{"compound": "α-cristobalite SiO2(101) with 4.9 single silanols per nm²", "system": "loss peak (mostly the antisymmetric Si-O stretch of O bonded to two Si) in the infrared difference spectrum (after less before, reacting groups only, field normal to the surface, 20 cm-1 line width) of the step O-SiMe3* + ZrCl4 → O-ZrCl3* + SiMe3Cl (earlier: SiMe3(NMe2) binds at O-H and loses NMe2 as HNMe2), 1.6 nm² cell", "method": "r2SCAN+rVV10", "remark": "such values missed their lab check in r2SCAN+rVV10; the product may have lower forms", "ω_harm [cm^-1]": 1085}